DFT results

Task: estimate the r2SCAN meta-GGA result for Ba₂Ca₂As₂O (space group I4/mmm).
Answer: conduction-band effective mass 0.24 m_e

Q: What does PBEsol+D3(BJ) give for K2InH5 (space group P4/mmm)?
A: The conduction-band effective mass is 0.39 m_e.

Q: What does r2SCAN meta-GGA give for GaAl₄P₅ (space group I4̄) (remark: doubtful)?
A: The conduction-band effective mass is 0.33 m_e.

Q: What does DFT-LDA give for TlAlPAs (space group P4̄m2) (remark: doubtful: the gap is so narrow that the bands may be inverted)?
A: The conduction-band effective mass is 0.03 m_e.

Q: What does PBEsol+D3(BJ) give for Ba₂CdH₆ (space group Fm3̄m)?
A: The conduction-band effective mass is 0.36 m_e.

Q: What does DFT (PBEsol) give for KInCl₄ (space group I4₁/a)?
A: The conduction-band effective mass is 0.56 m_e.

Task: estimate the DFT (PBEsol) result for HgSb2Se2Cl2 (space group C2/m).
Answer: conduction-band effective mass 0.15 m_e

Task: estimate the TASK result for Sr₂AuBiO₆ (space group C2/m).
Answer: conduction-band effective mass 2.48 m_e

Task: estimate the DFT (PBEsol) result for CsFeF6 (space group R-3m) (remark: doubtful).
Answer: conduction-band effective mass 5.49 m_e

Q: What does AK13 give for MgCu₂SnTe₄ (space group I4̄2m) (remark: doubtful)?
A: The conduction-band effective mass is 0.42 m_e.

Q: What does r2SCAN meta-GGA give for Ba₃MoS₆ (space group C2/m) (remark: doubtful: the gap is so narrow that the bands may be inverted)?
A: The conduction-band effective mass is 0.47 m_e.

Task: estimate the WC result for Sr₂AsBr (space group R3̄m).
Answer: conduction-band effective mass 0.23 m_e

Task: estimate the BLYP result for Pb2Ge2SeSTe2 (space group Pm) (remark: doubtful).
Answer: conduction-band effective mass 0.58 m_e

Task: estimate the rVV10 result for H₂AsPZrO₆ (space group P3).
Answer: conduction-band effective mass 2.19 m_e

Q: What does r2SCAN meta-GGA give for pyrochlore Lu2Hf2O7 (space group Fd-3m)?
A: The conduction-band effective mass is 0.55 m_e.

Task: estimate the HSE06 hybrid DFT result for Ge₃Sn₂SeTe₄ (space group I4mm) (remark: doubtful: the gap is so narrow that the bands may be inverted).
Answer: conduction-band effective mass 0.18 m_e

Task: estimate the TASK result for Li2GaScO4 (space group I-4).
Answer: conduction-band effective mass 0.66 m_e

Task: estimate the DFT (PBEsol) result for MgAs₂ (space group I4₁22).
Answer: conduction-band effective mass 0.12 m_e

Q: What does HSE06 hybrid DFT give for Na2BaSrAs2 (space group P-4m2)?
A: The conduction-band effective mass is 0.20 m_e.

Task: estimate the DFT (PBEsol) result for HfTi₂SiC₄ (space group P3m1).
Answer: conduction-band effective mass 0.60 m_e

Task: estimate the vdW-DF-C09 result for Na₂TlBiIBr₅ (space group P1) (remark: doubtful).
Answer: conduction-band effective mass 0.90 m_e

Task: estimate the BEEF-vdW result for WMo₂STe₃Se₂ (space group Cm) (remark: doubtful).
Answer: conduction-band effective mass 0.74 m_e

Q: What does AK13 give for Sr2GeSiN4 (space group I-4)?
A: The conduction-band effective mass is 1.95 m_e.

Q: What does DFT (PBEsol) give for BNT (NaBiTi₂O₆) (space group Imm2) (remark: doubtful)?
A: The conduction-band effective mass is 0.91 m_e.

Task: estimate the DFT (PBEsol) result for LiCdTeI (space group R3m).
Answer: conduction-band effective mass 0.13 m_e

Task: estimate the AM05 result for Hf₂P₂Se (space group P3̄m1).
Answer: conduction-band effective mass 0.29 m_e

Q: What does PBEsol+D3(BJ) give for Cs₂SiAsP (space group Ima2)?
A: The conduction-band effective mass is 0.55 m_e.

Task: estimate the DFT (PBEsol) result for Be2LiGaSe4 (space group I-42m).
Answer: conduction-band effective mass 0.41 m_e

Task: estimate the rev-vdW-DF2 result for RbCu₃OSe (space group P3m1).
Answer: conduction-band effective mass 0.52 m_e

Q: What does DFT (PBEsol) give for Na₂CdZn₃AlGaS₈ (space group P1)?
A: The conduction-band effective mass is 0.21 m_e.

Task: estimate the DFT (PBEsol) result for SrCaS₄ (space group P2/c).
Answer: conduction-band effective mass 0.59 m_e

Q: What does r2SCAN meta-GGA give for KNaLi₂Be₄Sb₃P (space group Cm)?
A: The conduction-band effective mass is 0.46 m_e.